{"formula": "alpha-V3S", "case": "cell and coordinates from the r²SCAN meta-GGA", "xc": "PBEsol", "mean Fermi velocity [×10⁵ m/s]": 1.51}
{"formula": "o-zirconium ruthenium phosphide", "case": "r²SCAN meta-GGA geometry, axes labelled c, a, b from longest to shortest", "xc": "LAK", "mean Fermi velocity [×10⁵ m/s]": 3.08}